DD-PBE0 on HSE06 geometries gives an As–H defect pair (As<sub>Si</sub>–H<sub>i</sub>) in alpha-quartz SiO<sub>2</sub> (#154) (charge +1, spin 1/2, about C1 symmetry, nucleus: O with 2 Si at 1.60 to 1.61 Å, 4.13 Å from the atom with the most spin) (remark: this charge is never the stable one) an isotropic hyperfine parameter a for ¹⁷O of -5.01 MHz, a uniaxial hyperfine constant b of the oxygen-17 nucleus (A∥ = a + 2b) of -1.97 MHz, a C<sub>Q</sub>(¹⁷O) of -5.26 MHz and a net unpaired spin inside the atomic Voronoi polyhedron of 0.010 electrons. r2SCAN on HSE06 geometries predicts that a N–N defect pair (N<sub>O</sub>–N<sub>O</sub>) in monoclinic HfO<sub>2</sub> (charge +3, spin 1/2, on the O site with 3 Hf at a mean 2.08 Å and the O site with 3 Hf at a mean 2.08 Å, about C1 symmetry, nucleus: O with 4 Hf at 2.09 to 2.35 Å, 2.71 Å from the atom with the most spin) (remark: in a test radical the isotropic part was over 25% off the all-electron value) has an isotropic hyperfine parameter a for ¹⁷O of -4.57 MHz and a uniaxial hyperfine constant b of the oxygen-17 nucleus (A∥ = a + 2b) of -1.72 MHz. PBEsol on HSE06 geometries predicts that Al-site Mg in corundum (Al<sub>2</sub>O<sub>3</sub>) (charge 0, spin 1/2, about C1 symmetry, nucleus: O with 3 Al at 1.81 to 1.93 Å and 1 Mg at 1.94 Å, 2.95 Å from the atom with the most spin) has an isotropic hyperfine parameter a for ¹⁷O of -0.52 MHz, a uniaxial hyperfine constant b of the oxygen-17 nucleus (A∥ = a + 2b) of -5.11 MHz, a C<sub>Q</sub>(¹⁷O) of 2.44 MHz and a net unpaired spin inside the atomic Voronoi polyhedron of 0.030 electrons. r2SCAN on HSE06 geometries gives the Ga self-interstitial in monoclinic InGaZnO<sub>4</sub> (#10) (Ga and Zn ordered in rows, charge +2, spin 1/2, about Cs symmetry, nucleus: O with 1 Ga at 2.00 Å and 3 In at 2.12 to 2.21 Å, 2.12 Å from the atom with the most spin) (remark: this charge is never the stable one; in a test radical the isotropic part was over 25% off the all-electron value) an isotropic hyperfine parameter a for ¹⁷O of -60.1 MHz and a uniaxial hyperfine constant b of the oxygen-17 nucleus (A∥ = a + 2b) of -9.10 MHz.